Computed values

Task: estimate the r2SCAN meta-GGA result for a F interstitial in trigonal lithium metaniobate (remark: the spin is unsure; a lower state may be missing; the guest may have taken a host atom's site; this charge state isn't settled).
Answer: F site-projected magnetic moment inside the PAW augmentation sphere, defect charge +2 0.00 Bohr magnetons